1. Ga4Al3As7 (Cm), (100)-plane biaxial strain: +1.2%: DFT-LDA directional harmonic mean hole mass ⟨1/m_h*⟩⁻¹ 0.134 m0, total energy per atom referenced to zero strain 3.349 meV per atom, mean in-plane stress (negative in compression) 1.934 GPa